First-principles data

orthorhombic CZn2 (Pnnm), same cell size and shape as Cu2C; AM05; calculated band gap: 0.00 eV